Q: What does PBEsol give for Ni substituting for Cu in CuAlTe2 (I-42d) (1 in 8) (remark: doubtful)?
A: The substitution energy is 0.6 eV.

Task: estimate the r2SCAN result for a Sc_Zr center in ZrIr2Pd (#123) (1 in every 8 substituted).
Answer: substitution energy 0.3 eV

Q: What does r2SCAN give for a B_N center (next to 3 Hf, 2 Ti and 1 Zr) in Hf5ZrTi2N4 (#1) (1 in every 12 substituted)?
A: The substitution energy is 2.6 eV.

Task: estimate the HSE06+D3(BJ) result for a S_Br center in Zr2BrCl5 (#38) (1 in every 4 substituted) (remark: doubtful: it includes the strain energy of another functional's geometry).
Answer: substitution energy 0.2 eV

Q: What does MS1 give for a vanadium substitutional on Mo in Ta2WMo (#225) (1 in every 8 substituted) (remark: doubtful: it includes the strain energy of another functional's geometry)?
A: The substitution energy is 0.3 eV.

Q: What does r2SCAN give for a Sn_Al center (next to 11 Al and 1 Ni) in NiAl8 (#139) (1 in every 24 substituted) (remark: doubtful)?
A: The substitution energy is 1.1 eV.

Q: What does optB88-vdW give for a Sc_Hf center (13-fold site) in Hf5Te4 (#87) (1 in every 15 substituted) (remark: doubtful: it includes the strain energy of another functional's geometry)?
A: The substitution energy is -1.0 eV.

Task: estimate the PBEsol result for a Ba_La center (site 1 of 3) in La5Y3S8 (#166) (1 in every 10 substituted).
Answer: substitution energy 0.8 eV

Q: What does PBEsol give for a Te_Al center in double perovskite strontium aluminum niobate (1 in every 4 substituted)?
A: The substitution energy is 9.2 eV.

Q: What does PBEsol give for a Pb_Al center (site 1 of 2) in D022 titanium trialuminide (1 in every 27 substituted)?
A: The substitution energy is 1.4 eV.

Task: estimate the r2SCAN result for Ir substituting for Ti in ilmenite-type ZnTiO3 (R-3) (1 in 8).
Answer: substitution energy 8.4 eV

Q: What does r2SCAN give for a B_N center in Nb2CN (#36) (1 in every 8 substituted)?
A: The substitution energy is 3.7 eV.

Q: What does optB86b-vdW give for a Ge_Re center in ReSTe (#216) (1 in every 16 substituted) (remark: doubtful: it includes the strain energy of another functional's geometry)?
A: The substitution energy is 1.6 eV.

Q: What does r2SCAN give for a Mo_Ta center (next to 13 Mn and 3 Ta) in TaMn3 (#156) (1 in every 9 substituted) (remark: not the ground state; doubtful: it includes the strain energy of another functional's geometry)?
A: The substitution energy is 0.7 eV.

Q: What does r2SCAN give for an Y_La center in LaAuS2 (#57) (1 in every 8 substituted)?
A: The substitution energy is 0.6 eV.

Task: estimate the r2SCAN+SOC result for a Ge_Bi center in LaYBi2 (#166) (1 in every 14 substituted) (remark: doubtful: it includes the strain energy of another functional's geometry).
Answer: substitution energy 0.7 eV

Q: What does SevenNet-l3i5 (machine-learned potential) give for a Nb_Sc center in ScCo4Sb2 (#136) (1 in every 4 substituted)?
A: The substitution energy is 2.1 eV.

Task: estimate the r2SCAN result for a Sb_Nb center in fergusonite lanthanum niobate (1 in every 4 substituted).
Answer: substitution energy 5.4 eV

Task: estimate the PET-OMat-S (machine-learned potential) result for a Sn_In center in Ti2Ir2Co2ZnIn (#115) (1 in every 4 substituted).
Answer: substitution energy -0.3 eV

Task: estimate the vdW-DF2 result for a Zn_In center (site 1 of 5) in Cu11In9 (#10) (1 in every 18 substituted) (remark: doubtful: it includes the strain energy of another functional's geometry).
Answer: substitution energy -0.4 eV

Task: estimate the HSE06 result for a Mo_Mg center in AlB2-type magnesium diboride (#191) (1 in every 8 substituted) (remark: doubtful: it includes the strain energy of another functional's geometry).
Answer: substitution energy -0.8 eV

Task: estimate the rVV10 result for a Sb_Al center in RuAl2 (#139) (1 in every 32 substituted) (remark: doubtful: it includes the strain energy of another functional's geometry).
Answer: substitution energy 2.4 eV

Task: estimate the r2SCAN result for a Cl_O center (next to 1 Bi and 2 Ga) in GaBiO4 (#65) (1 in every 16 substituted) (remark: doubtful: two programs disagree under PBEsol).
Answer: substitution energy 1.4 eV

Task: estimate the MACE-MPA-0 (machine-learned potential) result for a Pd_Cu center (14-fold site) in Ir3CoCu2Al6 (#25) (1 in every 8 substituted).
Answer: substitution energy -1.2 eV

Q: What does PBEsol give for a Mo_Zn center in wurtzite zinc(II) selenide (1 in every 18 substituted) (remark: doubtful: a missing or small moment may come from starting with too little spin, or none)?
A: The substitution energy is 3.9 eV.

Task: estimate the MACE-MPA-0 (machine-learned potential) result for a Ge_In center in Gd4RhIn (#216) (1 in every 4 substituted).
Answer: substitution energy -0.1 eV

Task: estimate the HSE06 result for an As_Si center (site 2 of 5) in Ge6Si5C (#6) (1 in every 10 substituted).
Answer: substitution energy 0.3 eV

Q: What does HSE06 give for a Cd_Hg center in Hg4ZnSeTe4 (#82) (1 in every 12 substituted) (remark: doubtful: it includes the strain energy of another functional's geometry)?
A: The substitution energy is -0.7 eV.

Q: What does PBEsol give for an Ir_Ca center (site 1 of 2) in calcium orthovanadate (Ca3V2O8) (#12) (1 in every 12 substituted) (remark: doubtful: the cell's symmetry or starting geometry may have kept it from a lower structure)?
A: The substitution energy is 8.5 eV.

Task: estimate the r2SCAN+SOC result for a Zr_Y center in Y2Au3Ga4Al (#21) (1 in every 6 substituted) (remark: doubtful: it includes the strain energy of another functional's geometry).
Answer: substitution energy 1.3 eV

Q: What does r2SCAN+D3(BJ)+SOC give for Cu substituting for Au (3-fold site) in Sr3Au4Al2 (C2/m) (1 in 12) (remark: doubtful: it includes the strain energy of another functional's geometry)?
A: The substitution energy is 1.5 eV.

Q: What does r2SCAN give for a Li_Ga center in Fe6GaSi (#123) (1 in every 4 substituted) (remark: doubtful: it includes the strain energy of another functional's geometry)?
A: The substitution energy is 1.4 eV.